MN15-L run on RbLiCrO4 (rubidium lithium chromium oxide) [P31c, #159], neutral vacancy on the Rb sublattice (V_Rb), 42 atoms per supercell finished: total spin magnetic moment of the cell = 1 μ_B, highest spin moment of any atom = 0.097 μ_B
AM05 run on BaCN2 [R-3c, #167], substitutional B on the C site (B_C), 1/12 substitution finished: total spin magnetic moment of the cell = 1 μ_B, highest spin moment of any atom = 0.182 μ_B
r2SCAN run on Cd2Hg2SeTe3 [Amm2], neutral Te-on-Cd antisite (next to 2 Se and 2 Te), 32-atom cell finished: total spin magnetic moment of the cell = 2 μ_B, highest spin moment of any atom = 0.710 μ_B
PBEsol run on beta-Al2O4Sr [P6_3, #173], substitutional P on the O site (P_O) (site 2 of 4), 1/24 substitution finished: total spin magnetic moment of the cell = 1 μ_B, highest spin moment of any atom = 0.392 μ_B